Computed values

| Crystal | Case | Functional | Result |
|---|---|---|---|
| the gas-phase reaction MoOCl4 + Si(OH)(OSiH3)3 → Mo(OSi(OSiH3)3)(OH)Cl4 | second reactant: a molecular model of a lone silanol; surface modeled: silica | ωB97X-D3(BJ) (ωB97X-V for some structures) | ΔS‡(298 K, 1 bar) relative to separated reactants on the singlet surface -204.0 J/(mol K); ZPE contribution to ΔH‡ relative to the separated reactants on the singlet surface -6.1 kJ/mol |
| bimolecular gas-phase addition step N$_{2}$H$_{4}$ + MoOF$_{4}$ → Mo(NH$_{2}$NH)(OH)F$_{4}$ | - | ωB97X-D3(BJ) | ΔS‡(298 K, 1 bar) relative to separated reactants on the singlet surface -182.8 J/(mol K); ZPE contribution to ΔH‡ relative to the separated reactants on the singlet surface -2.2 kJ/mol |
| reaction of BCl$_{3}$ with SiH$_{2}$Cl$_{2}$ to form BCl$_{2}$SiHCl$_{2}$ and HCl in the gas phase | - | ωB97X-D3(BJ) | ΔS‡(298 K, 1 bar) relative to separated reactants on the singlet surface -156.7 J/(mol K); ZPE contribution to ΔH‡ relative to the separated reactants on the singlet surface -5.1 kJ/mol |
| reaction of MoCl$_{4}$ with SiH$_{2}$Cl$_{2}$ to form Mo(SiHCl$_{2}$)Cl$_{3}$ and HCl in the gas phase | - | ωB97X-D3(BJ) (ωB97X-V for some structures) | ΔS‡ for the triplet channel referenced to the isolated reactants (T = 298 K, p = 1 bar) -152.8 J/(mol K); ZPE(TS) − ZPE(separated reactants) for the triplet channel -6.1 kJ/mol |